Computed values

crystal; symmetry; case; theory; result
TeSe2; C2/m; (111) surface, ending in half a plane of TeSe2 over TeSe2; r²SCAN+rVV10; surface energy σ 0.27 J/m2
(001) triclinic iron titanium oxide FeTiO₃ surface; P1; top layer Fe, then 3 O, from the bulk band edges; r²SCAN+U; IP 4.91 eV
(100) monoclinic Ba₄Si₃Br₂ surface; P2₁/c; top layer Br, then Br and Ba, from the bulk band edges; r²SCAN+rVV10; IP 3.84 eV
(10-2) monoclinic calcium tungsten fluoride CaWF₅ surface; C2/c; top layer F, then CaWF₃, from the bulk band edges; r²SCAN+U; IP 5.09 eV